First-principles data

interstitial H near the interface of amorphous Al2O3 on ZnO(11-20), 5.5 Å into the ZnO from interface 1, bonded to 1 O at charge +1, bonded to 3 Zn at charge -1 by DFT-HSE06 (remark: one site in one model; a metastable level; this method missed its lab check) → (0/-1) charge transition level above the VBM of ZnO 2.05 eV, distance below the ZnO CBM of the Fermi level at which charge states 0 and -1 have equal formation energy 0.47 eV, (0/-1) charge transition level above the VBM of amorphous Al$_2$O$_3$ 1.82 eV, depth of the (0/-1) defect level below the conduction band edge of amorphous Al$_2$O$_3$ 3.62 eV